Calculated properties

Cd5Hg3Te8 (Pm), +3% biaxial strain in the (010) plane
functional: PET-OMAD-S (machine-learned potential)
volume: 35.4 Å³ per atom

La2TiCoO6 (Fm-3m), at 16 GPa
functional: r²SCAN
volume: 10.9 Å³ per atom